Formula & Case & Functional & Remark & Result \\
\hline
interstitial O in loosely packed, low-density amorphous InGaZnO4 (5.24 g/cm³) & at a site where it rests at charge 0 as a peroxide ion, with O bonded to Ga at 1.93 Å, Zn at 2.25 Å, In at 2.48 Å, and O bonded to Zn at 2.11 Å, In at 2.15 Å, Zn at 2.38 Å & HISS & a learned potential made the glass; not checked against measurements, and a related check on crystals missed; a single hole may be bound too weakly; one site in one model; a lower form of another sort isn't counted & (0/-1) CTL below the CBM 1.10 eV; (-1/-2) CTL below the CBM 2.05 eV; (0/-1) CTL above the VBM 2.45 eV; (-1/-2) CTL above the VBM 1.50 eV \\
NH3 adlayer on the Al/Co-terminated CoAl(110) surface & supercell area of 0.91 nm² & optB88-vdW//rev-vdW-DF2 & not checked against measurements & average E_ads at 1.1 adsorbates/nm², negative for exothermic adsorption -0.92 eV; average E_ads at 2.2 adsorbates/nm², negative for exothermic adsorption -0.84 eV; average E_ads at 3.3 adsorbates/nm², negative for exothermic adsorption -0.76 eV; average E_ads at 4.4 adsorbates/nm², negative for exothermic adsorption -0.70 eV; average E_ads at 5.5 adsorbates/nm², negative for exothermic adsorption -0.61 eV; average E_ads at 6.6 adsorbates/nm², negative for exothermic adsorption -0.52 eV \\
clean Si(001)-(2×1) surface & reaction PH3(g) → PH2* + H* (dissociative adsorption) at neighbouring atoms of two dimers in one row (bare Ge and bare Ge), 2.36 nm² supercell & r2SCAN+rVV10 & the path was followed in a higher electronic state & d(P-Ge) of the new bond, product 2.33 Å; d(H-Ge) of the new bond, product 1.53 Å \\
an adlayer of atomic Ni on Al/Ni-terminated NiAl(110) & 0.94 nm² cell & r2SCAN+rVV10//rev-vdW-DF2 & not checked against measurements; may include the slab's own magnetism & mean formation energy per adsorbate under Ni-rich conditions (μ_Ni of the bulk solid) at 17.0 nm⁻² 0.28 eV; mean formation energy per adsorbate under Ni-rich conditions (μ_Ni of the bulk solid) at 19.2 nm⁻² 0.31 eV \\
monoclinic As2Se3 & boron incorporated on the selenium sublattice, 2-fold As-coordinated 4e site, d_avg = 2.41 Å, growth conditions minimizing the formation energy, μ_B = -0.24 eV and μ_Se = -0.23 eV with the elemental references set to zero & r2SCAN+rVV10 with HSE06 band edges & a lower state may be missing; not checked against measurements & ΔEf(q = +1) with the Fermi energy at the VBM 1.16 eV; ΔEf(q = 0) with the Fermi energy at the VBM 2.13 eV; ΔEf(q = -1) with the Fermi energy at the VBM 2.76 eV; ΔEf(q = -3) with the Fermi energy at the VBM 7.48 eV; formation energy (EF = Eg/2) 1.76 eV \\
amorphous SiO2 with 4.1 F per nm² & reaction Si* + F* + HBr(g) → SiBr* + HF(g) at a top Si atom (originally bonded to 3 O and 1 F), 1.45 nm² cell & rev-vdW-DF2//r2SCAN+rVV10 & not checked against measurements; one patch of a glass that a learned potential made & reaction energy of ligand uptake 0.60 eV \\
a-In-Zn-O (cation ratio In:Zn = 1:5) & O atom (bonded to 1 In and 3 Zn; 4.00 Å from the defect) at an O vacancy (charge +2; the missing O was bonded to 2 In and 2 Zn; nearest metals In at 1.8 Å, Zn at 2.2 Å, Zn at 2.5 Å, In at 2.9 Å and Zn at 3.2 Å) & r2SCAN meta-GGA & not checked against measurements; a learned potential made the glass; without the cell's charged background, about 0.2 eV higher per unit of positive charge; with the core hole its sign may differ & O 1s binding energy shift in the initial-state approximation, relative to the O mean in the pristine film -0.30 eV; ΔEB(O 1s, initial state) with respect to the same site in the defect-free cell -0.14 eV \\
BPSG (Si28B6P4O75 model, Si:B:P = 14:3:2) & reaction Si-O + H2O → Si-OH + H-O of one molecule with one Si-O bond, for one 1.62 Å Si–O bond chosen for its low-energy transition state, attacked Si coordinated by 4 O, leaving O by 2 Si, Si–O–Si angle 144° & transition-state theory on r2SCAN+rVV10 & not checked against measurements; the glass is a bond-switching model; no tunnelling or back reaction & log₁₀ A (pre-exponential factor A in s⁻¹, with zero-point correction, 900 °C) 11.4 \\